Computed values

r2SCAN on r2SCAN+rVV10 geometries predicts that a surface Zr atom (bonded to 5 O, and to O of the adsorbate; 1.0 Å below the adsorbate-free surface's top heavy atom) beside intact adsorbed acetone on clean monoclinic ZrO2(-111) surface (surface concentration Γ = 0.75 nm⁻²) (remark: a bond of the surface opens) has a Bader effective charge of zirconium in the ground state of 2.63 e and a final-state Bader charge of Zr, including the core-hole charge of 2.68 e.
r2SCAN predicts that a Zr-for-Al substitution in AlCTi2 (P63/mmc, #194) has a q_Bader(Zr) of 0.17 e, a local magnetic moment on Zr of 0.29 μB, a trace of the relaxation volume tensor of 4.3 Å³, a shortest zirconium-titanium distance of 2.91 Å and a shortest zirconium-aluminum distance of 3.08 Å.